Simulation summary

Formula & Symmetry & System & Method & Remark & Segregation energy at the site closest to the fault plane (negative = bound) [eV] & Minimum segregation energy among sites near the fault, negative if attractive [eV] \\
\hline
Ru & Fm-3m & Sb on Ru's site at the intrinsic stacking fault on (111) & PBEsol on rescaled r2SCAN geometries (VASP) & not checked against measurements; the reference site may not be converged & 0.762 & -0.053 \\